| Compound | Space group | Method | Lowest optical phonon at the zone centre (negative if imaginary) [cm⁻¹] |
|---|---|---|---|
| trigonal Cd6S2Se3Te | No. 156 | PET-MAD-S 1.6 (machine-learned potential) | 21.56 |